According to hybrid DFT (HSE06), YInHf2O7 (Imma) has a theoretical smallest direct gap of 2.790 eV.
According to PBEsol0, 4H-germanium has a theoretical smallest direct gap of 1.079 eV.